Simulation summary

A (1 -1 1) slab of Bi8In3IrTa3SbO28 (P1, No. 1) was studied in r²SCAN (remark: perhaps lowered by a distortion), where its surface energy equals 0.93 J/m2.
Within r²SCAN, ScTaN (P4/nmm, No. 129) is found to have an E_f of -1.42 eV atom⁻¹.
Within r²SCAN, a (0001) slab of TaMo2N4 (P-3m1, No. 164) is found to have a surface energy of 0.06 J/m2.
K5AuSe2 (I4/mcm) was studied in r2SCAN+rVV10, where its magnetization M equals 0.00 μB per atom.
Within HSE, CuGaSiSe4 (I-4, No. 82) is found to have an E_f of -0.58 eV atom⁻¹.
CaNiP2O7 (P21/c, No. 14) was studied in r2SCAN+U, where its bulk modulus B0 equals 77 GPa.
Within r²SCAN, Ag2SiSeS2 (Cmc21) is found to have a volume per atom of 22.6 A^3/atom.
La4Nd2O9 (C2/m) was studied in G₀W₀@r2SCAN (remark: 4f levels left out), where its calculated G₀W₀ quasiparticle band gap equals 5.79 eV.
Within r2SCAN+rVV10, a (1 1 2) slab of Cu3PSe4 (I-42m, No. 121) (remark: may be polar) is found to have a surface energy of 0.53 J/m2.
Within the study of doping limits (r2SCAN, against HSE06's band edges), AlSi23C23N (Cm, No. 8) is found to have a p-type doping limit above the VBM of 1.11 eV, an n-type Fermi-level pinning position below the conduction band edge of 0.28 eV and a lower of the n-type and p-type doping limits of 0.28 eV.
BaPr2NiO5 (P4/mbm, No. 127) was studied in r²SCAN, where its crystallographic density Dx equals 7.05 g/cm³ and its energy above the lowest-energy combination of other phases equals -36 meV per atom.
Within r²SCAN, ordered Hf0.75Zr0.25N (Pm-3m, No. 221) is found to have an E_f of -1.89 eV atom⁻¹.